Computed values

| Crystal | Functional | Work of separation W$_{sep}$ [J/m^2] | Minimum interfacial distance [Å] | Interfacial dipole [eV] |
|---|---|---|---|---|
| MoS$_{2}$(0001) (R3m) on an AlGaAs$_{2}$(112) (P-4m2) [zincblende (110)] substrate | r2SCAN+rVV10 | 0.25 | 3.41 | 0.13 |